formula  system  functional  remark  Hf 4f7/2 core ionization energy (relative to the vacuum level of the surface with no adsorbate, calibrated using one experimental peak) [eV]
amorphous HfO2 with 6.7 F per nm²  surface Hf atom (bonded to 3 O and 4 F, and to N of the adsorbate; 2.6 Å below the adsorbate-free surface's top heavy atom) beside intact adsorbed SiMe2(NMe2)2, coverage 0.84 per nm²  HSE06 ΔSCF on r2SCAN+rVV10 geometries  its lab check passed, but had no case like this; one small patch, and a learned potential made the glass; the surface is metastable, as it has a lower form; its calibration, in a metal, may not carry over; less sure for a transition metal in a compound  22.75